{"compound": "CaCuP", "space_group": "P63/mmc", "method": "PET-OMAD-S (machine-learned potential)", "ΔE_f [eV per atom]": -0.90}
{"compound": "Ti5C2N3", "space_group": "I4/mmm, No. 139", "system": "+1% biaxial strain in (110), no Poisson relaxation", "method": "GFN1-xTB (tight binding)", "E(ε) − E(0) [meV/atom]": 3.854, "direction-averaged in-plane stress σ_ip (positive for tension) [GPa]": 5.551}
{"compound": "MgSe2", "space_group": "P63/mmc, No. 194", "method": "rSCAN", "V/N [A^3/atom]": 24.7}
{"compound": "Ge3Si", "space_group": "P63mc", "method": "GFN1-xTB (tight binding)", "remark": "without LO-TO splitting", "highest phonon wavenumber at q = 0 (without LO–TO splitting) [cm^-1]": 323}
{"compound": "SnSb", "space_group": "P63/mmc", "method": "PBE", "remark": "doubtful", "E − E(P-6m2) [meV/atom]": -102.0}
{"compound": "Pb2BiTaO6", "space_group": "Amm2", "method": "HSE06@PBE", "calculated minimum direct band gap [eV]": 2.799}
{"compound": "Ca2TiVO6", "space_group": "P4/mmm, No. 123", "system": "external pressure of 3 GPa", "method": "HSE06", "remark": "doubtful", "largest local magnetic moment (spin contribution) [Bohr magnetons]": 0.773}
{"compound": "Li2TaSbO6", "space_group": "R-3, No. 148", "method": "r2SCAN", "conduction-band effective mass [mₑ]": 0.65}
{"compound": "eskolaite (chromia)", "method": "PBE", "largest local magnetic moment (spin contribution) [Bohr magnetons]": 2.814, "experimental value": "ordered moment 2.76 μB (corundum, for Cr, extrapolated to 0 K)"}
{"compound": "In2Ga3PSb4", "space_group": "R3m, No. 160", "system": "under biaxial strain of -3% in the (10-10) plane", "method": "PBE", "remark": "doubtful: the k-mesh, or the interpolation on it, may be too coarse", "D(E) averaged from about 0.2 eV below to about 0.2 eV above E_F [states/eV per atom]": 0.083}
{"compound": "Ni3Cu4", "space_group": "C2/m, No. 12", "system": "uniaxial strain ε = +1.5% along [010]", "method": "PBE", "remark": "doubtful", "D(E) averaged from about 0.2 eV below to about 0.2 eV above E_F [states/eV per atom]": 0.829, "spin polarization around the Fermi energy [%]": -23.10}
{"compound": "Lu8Te", "space_group": "P-62m, No. 189", "system": "uniaxial strain ε = -2% along [11-20]", "method": "r2SCAN", "mean lateral strain ε_lat [%]": 0.469}